[HSE06] IrRuScZr (F-43m) (remark: doubtful): mean Fermi velocity ⟨vF⟩ = 4.342 10⁵ m/s
[r2SCAN+SOC] HgHf2Ti (P4/mmm): mean Fermi velocity ⟨vF⟩ = 2.540 10⁵ m/s
[v2-sregTM] CrFeNb2 (Fm-3m) (remark: doubtful): mean Fermi velocity ⟨vF⟩ = 2.959 10⁵ m/s
[optPBE-vdW] CaCuLaZn (P3m1) (remark: doubtful): mean Fermi velocity ⟨vF⟩ = 2.234 10⁵ m/s
[LAK] AgIn2Pt (P4/mmm) (remark: doubtful): mean Fermi velocity ⟨vF⟩ = 10.70 10⁵ m/s
[PBEsol] AlC2Ti (P3m1), on the lattice of WAlC2: mean Fermi velocity ⟨vF⟩ = 1.770 10⁵ m/s, degree of spin polarisation around EF = -28.81 %
[LDA] TiRuNiAl (F-43m): mean Fermi velocity ⟨vF⟩ = 3.342 10⁵ m/s
[PBEsol] GaMgPt2 (P4/mmm) (remark: doubtful): mean Fermi velocity ⟨vF⟩ = 10.15 10⁵ m/s
[PBEsol] AlHfInY (P4mm) (remark: doubtful): mean Fermi velocity ⟨vF⟩ = 3.191 10⁵ m/s
[PBEsol] L10 FeNi, +1.5% uniaxial strain along [100] (remark: doubtful): mean Fermi velocity ⟨vF⟩ = 4.469 10⁵ m/s
[LAK] VPt3 (Pm-3m), +2% uniaxial strain along [111], other dimensions held (remark: doubtful): mean Fermi velocity ⟨vF⟩ = 3.117 10⁵ m/s
[OFR2] AgCa2In (P4/mmm) (remark: doubtful): mean Fermi velocity ⟨vF⟩ = 4.869 10⁵ m/s
[HSE12] GaIrMgSr (R3m), on the lattice of SrMgNiGa (remark: doubtful): mean Fermi velocity ⟨vF⟩ = 5.493 10⁵ m/s
[LDA] MoNiCu2 (P4mm): mean Fermi velocity ⟨vF⟩ = 3.780 10⁵ m/s
[r2SCAN] Pt2CuAl (Pmmm) (remark: doubtful): mean Fermi velocity ⟨vF⟩ = 8.912 10⁵ m/s
[LAK] VAu (P4/nmm) (remark: doubtful): mean Fermi velocity ⟨vF⟩ = 3.704 10⁵ m/s